Simulation summary

crystalline InGaZnO$_4$ (R3m) containing 4.9×10²⁰ cm⁻³ of substitutional Sn on 4% of the Zn positions, host crystal with unmixed Ga and Zn layers at its undoped r2SCAN lattice constants, regularly spaced neutral dopants, without spin-orbit effects | LAK on r2SCAN geometries (remark: not checked against measurements) | E$_F$ relative to the CB edge (undoped host, rigid bands, equal number of added electrons): 1.107 eV | DOS(E$_F$) of the pristine host under equivalent rigid-band electron doping: 1.7e+21 per eV per cm³
ZnSe (F-43m) with I on 6.25% of the Se sites (1.4×10²¹ cm⁻³), periodic array of neutral dopants, at the undoped r2SCAN lattice, no spin-orbit coupling | TASK on r2SCAN geometries (remark: not checked against measurements) | E$_F$ relative to the CB edge (undoped host, rigid bands, equal number of added electrons): 1.207 eV | DOS(E$_F$) of the pristine host under equivalent rigid-band electron doping: 6.3e+21 per eV per cm³